Formula, Case, Theory, Remark, 0/-1 CTL referenced to the VBM of amorphous InGaZnO₄ [eV]
an O vacancy with 2 N in place of 2 O beside it near the interface of amorphous SiO2 on amorphous InGaZnO4 (model 2), 0.5 Å into the amorphous InGaZnO4 from interface 2, TASK, one site in one model; one charge is only metastable; the defect moves or rebonds away from this site; includes a wider rearrangement of the stack; the same calculation in HSE06 missed its lab check, 4.44